At the r²SCAN level, ZnFr4Sb2 in R-3m, no. 166 (remark: without LO-TO splitting) shows a top zone-centre optical mode of 277 cm-1.
According to vdW-DF-cx, Al2Pt2Ir in P-3m1, no. 164 (remark: without LO-TO splitting) has a top zone-centre optical mode of 363 cm-1.
At the GGA-PBEsol level, ZnAgAu2Sc2Mg2 in P-4m2, no. 115 (remark: without LO-TO splitting) shows a top zone-centre optical mode of 262 cm-1.
According to SevenNet-l3i5 (machine-learned potential), HfIrCo4 in F-43m (remark: without LO-TO splitting) has a top zone-centre optical mode of 378 cm-1.
At the GGA-PBEsol level, M'-TaYO4 (-1% isotropic strain within the (010) plane) (remark: without LO-TO splitting) shows a top zone-centre optical mode of 810 cm-1. In the lab, unstrained TaYO4 (M' (modified monoclinic), P2/c) shows a highest zone-centre phonon of 818 cm⁻¹ (powder, Raman-active modes only, Raman spectroscopy).
At the MACE-MPA-0 (machine-learned potential) level, Ga2CuTi2Zr in I4/mmm, no. 139 (remark: without LO-TO splitting) shows a top zone-centre optical mode of 237 cm-1.
According to LDA, ScRbTe2 in P6_3/mmc, no. 194 (remark: without LO-TO splitting) has a top zone-centre optical mode of 249 cm-1.
At the LDA level, ScPdGa in P-6m2 (remark: without LO-TO splitting) shows a top zone-centre optical mode of 242 cm-1.